wurtsalt ZnZrN2 (P3m1, trigonal) (at 2.5 GPa) was studied in PBEsol (remark: without LO-TO splitting), where its highest optical phonon frequency at Γ equals 692 cm^-1.
Cu3TaS3Te (R3m) was studied in r²SCAN (remark: without LO-TO splitting), where its highest optical phonon frequency at Γ equals 417 cm^-1.
BaY2O4 (Fd-3m) was studied in r²SCAN (remark: without LO-TO splitting), where its highest optical phonon frequency at Γ equals 565 cm^-1.
Within PET-OMat-S (machine-learned potential), ordered MgSe0.25Te0.75 (Pm, monoclinic) (remark: without LO-TO splitting) is found to have a highest optical phonon frequency at Γ of 273 cm^-1.
Within PBEsol, wurtzite MgSe (P63mc, hexagonal) (+1.2% biaxial strain in the (10-10) plane) (remark: without LO-TO splitting) is found to have a highest optical phonon frequency at Γ of 287 cm^-1.
Within PET-OMat-S (machine-learned potential), Cs2HgGeS4 (C2, monoclinic) (remark: without LO-TO splitting) is found to have a highest optical phonon frequency at Γ of 385 cm^-1.
Within PBEsol, CsClF (I4/mmm, tetragonal) (remark: without LO-TO splitting) is found to have a highest optical phonon frequency at Γ of 410 cm^-1.
In2B2AsBi3 (C2) was studied in SevenNet-0 (machine-learned potential) (remark: doubtful: it relaxed to a cell whose proportions differ from the given one's by over 8%; without LO-TO splitting), where its highest optical phonon frequency at Γ equals 584 cm^-1.
LiAgAl2Se4 (I-4, tetragonal) was studied in HSEsol (remark: without LO-TO splitting), where its highest optical phonon frequency at Γ equals 376 cm^-1.
Within PBEsol, HfAuAl (F-43m) (remark: without LO-TO splitting) is found to have a highest optical phonon frequency at Γ of 260 cm^-1.
ordered Sn0.2Ge0.8 (R3m, rhombohedral) (+1.6% uniaxial strain along [0001]) was studied in r²SCAN (remark: without LO-TO splitting), where its highest optical phonon frequency at Γ equals 275 cm^-1.
Fe2Co (I4/mmm, tetragonal) was studied in PBEsol (remark: without LO-TO splitting), where its highest optical phonon frequency at Γ equals 321 cm^-1.